Within PET-OMat-S (machine-learned potential), yttrium orthoscandate [P2₁/m] is found to have a volume per atom of 13.9 Å3/atom.